Simulation summary

[WC] AlGaIr4Y2Zr2 (space group C222, #21) (remark: doubtful: it includes the strain energy of another functional's geometry): E_mix (ref. YZrIr2Al and YZrIr2Ga, both I-4m2) = 0.685 meV/atom